Calculated properties

## AB-type thermal ALD of Rh on Rh(211) (A = [RhCl(CO)2]2, B = H2), doses: 10 Pa for 2 s then 100 Pa for 10 s, with 5 s purges
a mean-field microkinetic model on RPBE//rev-vdW-DF2 (worse than guessing on published processes) results
remark: this model missed its lab check; every site acts as a step edge in the model; the model has no sink for the precursor's carbon, so any that stays limits growth; unlimited, CVD-like growth from an endless supply of gas
net GPC (Rh, 200 °C): 15 atoms/nm²
net GPC (Rh, 300 °C): 1100 atoms/nm²